Crystal & Symmetry & System & Theory & Remark & Result & experiment \\
\hline
Pb2Sn2HgS5 & Cm, No. 8 & (010) biaxial strain, ε = +1.5% & PBEsol & - & E(ε) − E(0) 3.536 meV atom⁻¹; direction-averaged in-plane stress σ_ip (positive for tension) 1.487 GPa & - \\
ZrRuIrSi2 & I-4m2, No. 119 & lattice parameters set to ZrRuCoSi2 values & LAK & - & density of states within about 0.2 eV of the Fermi energy 0.386 states/eV per atom & - \\
Y3Zn2Ga & P4/mmm, No. 123 & - & HSE06 & - & V/N 23.0 Å³/atom & - \\
CaNiGa6 & P4/mmm, No. 123 & - & MACE-MPA-0 (machine-learned potential) & without LO-TO splitting & highest-frequency Γ mode without LO–TO splitting 244 cm^-1 & - \\
Au2ZnGeTe4 & I-4 & - & r²SCAN & - & formation energy from the elements -0.16 eV/atom & - \\
Na2AgAuF8 & Fmmm, No. 69 & - & MS0 & doubtful & reciprocal of the direction-averaged inverse hole effective mass 2.661 m0 & - \\
MgCu2WO6 & R3, No. 146 & - & r²SCAN & - & min. optical phonon freq. at Γ (imag. as negative) -731.0 cm^-1 & - \\
Nb2W3Mo4 & P-3m1, No. 164 & (0001) biaxial strain, ε = -1% & PBEsol & - & min. optical phonon freq. at Γ (imag. as negative) 117.2 cm^-1 & - \\
K2LuInO4 & P2/m, No. 10 & - & vdW-DF-cx & - & V/N 14.9 Å³/atom & - \\
NbRuSi & P-6m2 & +1% biaxial strain in the (10-10) plane & r²SCAN & - & density of states within about 0.2 eV of the Fermi energy 0.508 states/eV per atom; avg. Fermi velocity v_F 5.492 10⁵ m/s; E(ε) − E(0) 3.486 meV atom⁻¹; direction-averaged in-plane stress σ_ip (positive for tension) 3.653 GPa & - \\
GeNb3C3Sn & Pmm2, No. 25 & (001) biaxial strain, ε = +0.5% & HSE12s & - & density of states within about 0.2 eV of the Fermi energy 0.383 states/eV per atom & - \\
RbK4AuBi2 & R-3m, No. 166 & - & WC & doubtful: it includes the strain energy of another functional's geometry & formation energy from the elements -0.40 eV/atom & - \\
ScCoC2 & P4/nmm & - & OFR2 & - & density of states within about 0.2 eV of the Fermi energy 0.150 states/eV per atom & - \\
MgLa2ZrO6 & R-3 & on the lattice of MgLa2TiO6 & PBEsol & without LO-TO splitting & highest-frequency Γ mode without LO–TO splitting 776 cm^-1 & - \\
MnAu4 & I4/m & - & WC & - & density of states within about 0.2 eV of the Fermi energy 0.324 states/eV per atom; spin polarisation in the vicinity of the Fermi level -7.00 %; largest on-site spin moment 4.048 μ_B & ordered moment = 4.15 μB (for Mn) \\
Sr5Te2S2Se & C2/m & - & r²SCAN & - & formation energy from the elements -2.25 eV/atom & - \\